beta-AgVO3 in Cm, no. 8 by hybrid DFT (HSE06) -> theoretical smallest direct gap 2.79 eV
SiF2BrI by our DFT code (PBE-D3) -> E_latt 48.2 kJ/mol, molar volume 82.9 cm³/mol, density 3.29 g/cc
hexagonal LiSrPO4 by r2SCAN+rVV10 -> net spin moment 0.00 μ_B/atom
K3YV2O8 in P-3m1 by DFT (r2SCAN) -> separation between the self-trapped electron level and the bottom of the conduction band 1.96 eV, stabilization energy due to electron self-trapping 0.76 eV, barrier height E_hop for site-to-site electron hopping 0.31 eV
GaAs:Be ([Be] = 10^18.02 cm⁻³, growth temperature 800 °C, anion share 0.15) by VASP (PBEsol with hybrid band edges) -> log10 of the hole concentration in cm⁻³ 17.98, log10(compensating charge concentration [cm^-3]) 13.17, base-10 logarithm of the equilibrium solubility in cm⁻³ 19.49, dopant supersaturation -0.633 eV
TiN: the TiN(001) surface with 1 N, 1 O and 2 H added, structure 08a0b0 by DFT (r2SCAN) -> energy relative to the initial configuration -5.71 eV
AgTi2TaS6 in P-31m, (2-1-12) surface by r2SCAN+rVV10 -> surface formation energy 0.46 J m⁻²
ZrBe2 in P6/mmm, no. 191 by DFT (r2SCAN) -> E_form -0.19 eV/atom